First-principles data

According to r²SCAN + SOC + Boltzmann transport with a constant mean free path, NiAs-type PtSb (P63/mmc) (r2SCAN structure) (remark: not checked against measurements) has an orbital contribution to the transverse MR ratio (3-axis avg., B·λ = 100 T·nm) of 1.6 %, an orbital contribution to the transverse MR ratio (3-axis avg., B·λ = 1000 T·nm) of 48 %, an orbital Δρ/ρ (B ∥ I, three-axis average, Bℓ = 100 T nm) of 0.44 % and an orbital Δρ/ρ (B ∥ I, three-axis average, Bℓ = 1000 T nm) of 10 %.